{"formula": "monoclinic hafnium oxide", "case": "oxygen-site nitrogen complexed with copper in an interstitial position, charge -1, spin 1/2, on the O site with 4 Hf at a mean 2.20 Å, about C1 symmetry, nucleus: Hf with 7 O at 2.07 to 2.29 Å and 1 Cu at 2.68 Å, 2.68 Å from the atom with the most spin", "xc": "DD-PBE0 on HSE06 geometries", "remark": "hardly checked against measurements for such a metal; this charge is never the stable one; the orbital term is left out, and may be large; the isotropic part lacks core polarization", "Hf-177 isotropic HFCC [MHz]": 37.7, "dipolar ¹⁷⁷Hf hyperfine coupling constant T (A∥ = a_iso + 2T) [MHz]": 8.32}
{"formula": "HfZrO4 (HZO)", "sg": "No. 7", "case": "hafnium-site tungsten, polar orthorhombic phase, Hf and Zr in alternate (001) planes, charge +1, spin 1/2, about C1 symmetry, nucleus: Hf with 7 O at 2.02 to 2.26 Å, 3.79 Å from the atom with the most spin", "xc": "PBEsol on HSE06 geometries", "remark": "hardly checked against measurements for such a metal; the isotropic part lacks core polarization", "Hf-177 isotropic HFCC [MHz]": 2.34, "dipolar ¹⁷⁷Hf hyperfine coupling constant T (A∥ = a_iso + 2T) [MHz]": 0.29}